ordered CsI₀.₅Br₀.₅ [Fm3̄m]; DFT (LDA); static dielectric constant: 8
ordered GaSe₀.₅S₀.₅ [P6̄m2], -1.6% uniaxial strain parallel to [11̄00]; MACE-MPA-0+D3(BJ) (machine-learned potential); energy relative to the unstrained cell: 1.809 meV/atom; uniaxial stress, positive in tension: -1.549 GPa